Computed values

With HSEsol+SOC, we obtain for IrPdCuGa in F-43m a near-Fermi-level density of states (DOS, window half-width ≈ 0.2 eV) of 0.254 states/eV per atom, an average v_F of 7.169 10⁵ m/s, a Voigt–Reuss–Hill shear modulus of 81.17 GPa, a VRH Young's modulus of 217.4 GPa, an elastic modulus C11 of 286.9 GPa and an elastic modulus C12 of 193.9 GPa.
Calculations on InGa₂Ge in Pmmm with DFT-LDA (remark: doubtful: the k-mesh, or the interpolation on it, may be too coarse) yield a near-Fermi-level density of states (DOS, window half-width ≈ 0.2 eV) of 0.454 states/eV per atom and an average v_F of 8.885 10⁵ m/s.
With HSE, we obtain for TiMo3 in P4/mmm a near-Fermi-level density of states (DOS, window half-width ≈ 0.2 eV) of 0.639 states/eV per atom and an average v_F of 6.661 10⁵ m/s.
With DFT-LDA, we obtain for VHf₂S₂Se₄ in C2 a near-Fermi-level density of states (DOS, window half-width ≈ 0.2 eV) of 0.499 states/eV per atom, a spin polarization ratio near the Fermi energy of 86.72 % and a max. atomic spin moment m_s of 1.103 μB.
Calculations on Ga2N in R-3m with r2SCAN+SOC yield a near-Fermi-level density of states (DOS, window half-width ≈ 0.2 eV) of 0.177 states/eV per atom.
Calculations on Ta₂Nb₂CN₃ in Amm2 with optB88-vdW yield a near-Fermi-level density of states (DOS, window half-width ≈ 0.2 eV) of 0.414 states/eV per atom.
With r2SCAN+SOC, we obtain for W₅TaAl₂ in P-4m2 a near-Fermi-level density of states (DOS, window half-width ≈ 0.2 eV) of 0.303 states/eV per atom.
With GGA-PBEsol, we obtain for Ir₅Tl in Cmmm a near-Fermi-level density of states (DOS, window half-width ≈ 0.2 eV) of 1.099 states/eV per atom, a Voigt–Reuss–Hill shear modulus of 117.9 GPa, a VRH Young's modulus of 311.4 GPa, a polycrystalline Poisson's ratio ν (Hill average) of 0.321, a longitudinal sound speed in the polycrystalline material of 4.585 km s⁻¹ and a polycrystalline shear wave velocity of 2.357 km s⁻¹.
With MN15-L, we obtain for Cu₂SnTe₃ in Imm2 (at 1.5 GPa) a near-Fermi-level density of states (DOS, window half-width ≈ 0.2 eV) of 0.058 states/eV per atom.
Calculations on YNbGa in P4/nmm with OFR2 yield a near-Fermi-level density of states (DOS, window half-width ≈ 0.2 eV) of 0.610 states/eV per atom.
Calculations on Cu₂HgPbSe₄ in I-42m with HSE yield a near-Fermi-level density of states (DOS, window half-width ≈ 0.2 eV) of 0.037 states/eV per atom.
Calculations on TaNi6In in P4/mmm with GGA-PBEsol yield a near-Fermi-level density of states (DOS, window half-width ≈ 0.2 eV) of 0.185 states/eV per atom, a Voigt–Reuss–Hill shear modulus of 103.1 GPa, a VRH Young's modulus of 265.4 GPa, an elastic modulus C11 of 311.2 GPa, an elastic modulus C12 of 158.9 GPa and an elastic modulus C13 of 157.4 GPa.
With HISS, we obtain for CrAl₃ in I4/mmm (remark: not the ground state) a near-Fermi-level density of states (DOS, window half-width ≈ 0.2 eV) of 0.315 states/eV per atom, a spin polarization ratio near the Fermi energy of -1.15 % and a max. atomic spin moment m_s of 3.494 μB.
Calculations on AgSc₂In in Pmmm with HSE yield a near-Fermi-level density of states (DOS, window half-width ≈ 0.2 eV) of 0.486 states/eV per atom, an average v_F of 4.872 10⁵ m/s, a Voigt–Reuss–Hill shear modulus of 46.17 GPa, a VRH Young's modulus of 116.1 GPa, a polycrystalline Poisson's ratio ν (Hill average) of 0.257 and a longitudinal sound speed in the polycrystalline material of 4.822 km s⁻¹.
With DFT-LDA, we obtain for YZrB₄ in P6/mmm a near-Fermi-level density of states (DOS, window half-width ≈ 0.2 eV) of 0.234 states/eV per atom.
With BEEF-vdW, we obtain for NbCu2 in I4/mmm a near-Fermi-level density of states (DOS, window half-width ≈ 0.2 eV) of 0.737 states/eV per atom, an average v_F of 5.463 10⁵ m/s, a Voigt–Reuss–Hill shear modulus of 49.87 GPa, a VRH Young's modulus of 133.7 GPa, an elastic modulus C11 of 205.6 GPa and an elastic modulus C12 of 106.5 GPa.
Calculations on Ni₂As in P4/nmm with DFT-LDA yield a near-Fermi-level density of states (DOS, window half-width ≈ 0.2 eV) of 0.883 states/eV per atom.
With SCAN, we obtain for C15 NbCr₂ (+2.4% uniaxial strain along [110], other dimensions held) a near-Fermi-level density of states (DOS, window half-width ≈ 0.2 eV) of 1.065 states/eV per atom.
With GGA-PBEsol, we obtain for Ru₅Ge in P2/m (remark: doubtful: it relaxed to a cell whose proportions differ from the given one's by over 8%) a near-Fermi-level density of states (DOS, window half-width ≈ 0.2 eV) of 1.069 states/eV per atom, a Voigt–Reuss–Hill shear modulus of 91.68 GPa, a VRH Young's modulus of 248.2 GPa, a polycrystalline Poisson's ratio ν (Hill average) of 0.353, a longitudinal sound speed in the polycrystalline material of 5.862 km s⁻¹ and a polycrystalline shear wave velocity of 2.791 km s⁻¹.
With v2-sregTM, we obtain for MgMoCu₂ in P4/mmm a near-Fermi-level density of states (DOS, window half-width ≈ 0.2 eV) of 0.465 states/eV per atom and an average v_F of 5.400 10⁵ m/s.
With GGA-PBEsol, we obtain for ZrTiMoN₃ in Imm2 a near-Fermi-level density of states (DOS, window half-width ≈ 0.2 eV) of 0.434 states/eV per atom, a Drude plasma energy ħω_p averaged over directions of 5.127 eV and a (ρλ)_avg over directions of 9.288 10⁻¹⁶ Ω m².
Calculations on TiHf₄ in R-3m (on the lattice of TiTa4) with GGA-PBEsol yield a near-Fermi-level density of states (DOS, window half-width ≈ 0.2 eV) of 1.500 states/eV per atom, a Drude plasma energy ħω_p averaged over directions of 6.174 eV, an intraband plasma energy for polarisation parallel to the basal plane of 6.247 eV, a Drude plasma frequency for light polarized along c of 6.026 eV, a (ρλ)_avg over directions of 5.641 10⁻¹⁶ Ω m² and a basal-plane resistivity scaling figure of merit (ρ_0λ) of 5.472 10⁻¹⁶ Ω m².
Calculations on Co₃GaAl₂ in P4/mmm with PBEsol+SOC yield a near-Fermi-level density of states (DOS, window half-width ≈ 0.2 eV) of 0.563 states/eV per atom.
With HSE, we obtain for A15 Ta3Au in Pm-3n (-1% biaxial strain in the (001) plane) a near-Fermi-level density of states (DOS, window half-width ≈ 0.2 eV) of 1.087 states/eV per atom, a ΔE vs. the undeformed cell of 5.080 meV per atom and an average in-plane stress (σ_xx + σ_yy)/2 (tensile > 0) of -4.764 GPa.
Calculations on CuSe in Pmmn with HSE12s yield a near-Fermi-level density of states (DOS, window half-width ≈ 0.2 eV) of 0.355 states/eV per atom.
Calculations on ScCuAg₂ in P4mm with GGA-PBEsol yield a near-Fermi-level density of states (DOS, window half-width ≈ 0.2 eV) of 0.447 states/eV per atom, an average v_F of 5.436 10⁵ m/s, a Voigt–Reuss–Hill shear modulus of 35.99 GPa, a VRH Young's modulus of 97.28 GPa, an elastic modulus C11 of 126.4 GPa and an elastic modulus C12 of 104.7 GPa.
Calculations on Mo₂Si in I4/mcm with r2SCAN-L yield a near-Fermi-level density of states (DOS, window half-width ≈ 0.2 eV) of 0.785 states/eV per atom.
Calculations on MoPd₂Au₂ in P-3m1 with LAK yield a near-Fermi-level density of states (DOS, window half-width ≈ 0.2 eV) of 0.728 states/eV per atom.
Calculations on Ta₂HfMoP₄ in P3m1 (on the lattice of Ta2NbMoP4) with r²SCAN yield a near-Fermi-level density of states (DOS, window half-width ≈ 0.2 eV) of 0.252 states/eV per atom.
Calculations on RhCu in P4mm (on the lattice of PtCu) with GGA-PBEsol yield a near-Fermi-level density of states (DOS, window half-width ≈ 0.2 eV) of 1.306 states/eV per atom, a Drude plasma energy ħω_p averaged over directions of 4.696 eV, an intraband plasma energy for polarisation parallel to the basal plane of 5.007 eV, a Drude plasma frequency for light polarized along c of 4.004 eV, a (ρλ)_avg over directions of 7.900 10⁻¹⁶ Ω m² and a basal-plane resistivity scaling figure of merit (ρ_0λ) of 6.718 10⁻¹⁶ Ω m².
Calculations on Al₂Pd₃Zn in P4/mmm (on the lattice of Mg2Pd3Zn) with GGA-PBEsol yield a near-Fermi-level density of states (DOS, window half-width ≈ 0.2 eV) of 0.433 states/eV per atom.
With r²SCAN, we obtain for HfCo₂Ag in P4/mmm a near-Fermi-level density of states (DOS, window half-width ≈ 0.2 eV) of 0.345 states/eV per atom, an average v_F of 3.389 10⁵ m/s, a spin polarization ratio near the Fermi energy of -81.17 % and a max. atomic spin moment m_s of 0.796 μB.